Cd2Hg2STe3 (space group Pm), -1.2% biaxial strain in the (100) plane by GGA-PBEsol => energy relative to the unstrained structure 1.161 meV per atom, avg. in-plane stress (+ = tension) -0.496 GPa
C, free-standing 2D crystal, +2% uniaxial strain in its plane, at right angles to a shortest lattice vector, other dimensions held by GGA-PBE (remark: doubtful: the k-mesh, or the interpolation on it, may be too coarse) => energy relative to the unstrained structure 10.41 meV per atom, σ2D (uniaxial, tensile positive) 6.477 N/m